DFT results

SrCo₂Pb₂ (I4/mmm) by DFT (PBEsol) -> minimum optical phonon frequency ω_min at the Γ point (imaginary modes negative) 50.36 cm-1